[PBEsol] Pd2Sn3 [P63/mmc]: DOS within ~0.2 eV of E_F = 0.331 states/eV per atom
[r²SCANh] C₁₀H₁₂N₂O₈S₂ [#2]: calculated lowest direct band-gap energy E_dir = 4.785 eV
[r2SCAN] Ag₂CdSiS₃Te [#8], (001) biaxial strain, ε_∥ = +2.4%, ε_⊥ = 0: average electron effective mass = 0.17 m0
[r2SCAN] Ca₅Pt₄ [#12], biaxial ε_∥ = +0.75%, (001) plane: unit-cell parameter a = 10.68 Å, lattice constant b = 4.349 Å, c-axis length = 10.14 Å, density ρ = 7.493 g cm⁻³, mean nearest-neighbor separation = 2.831 Å, shortest Ca–X distance (X in the first shell) = 2.844 Å
[HSE06+D3(BJ)] hexagonal Sb₂Te [#164], [112̄0]–[11̄00] shear strain: +3%: DOS within ~0.2 eV of E_F = 0.078 states/eV per atom, E_strained − E_unstrained = 2.985 meV per atom, shear stress τ = 1.097 GPa
[PBEsol] Mg3Cu2Zn2P4 [P-3m1], -1.6% uniaxial strain along [11-20]: volume per atom = 16 Å^3/atom
[PET-OMat-S (machine-learned potential)] Cd₂LuPt [#63]: bulk modulus B_0 = 82 GPa
[HSE06] CsRbH₂Cl₄ [#97] (remark: doubtful): harmonic mean of the directional hole effective masses = 1.727 m0
[PBEsol] Ru2Ir9Co [P4/mmm], -1.2% biaxial strain in the (001) plane: strain perpendicular to the (001) plane = 0.973 %
[PBEsol] NaAuS [#194]: calculated energy band gap = 0.0 eV
[MACE-MPA-0 (machine-learned potential)] Ru₄PtNi [#8], Cm ordered phase, 38% dissimilar pairs: volume per atom = 14 Å^3/atom
[PBEsol] Ti₅Co₆Ni [#71], external pressure of 1.5 GPa: calculated energy band gap = 0.0 eV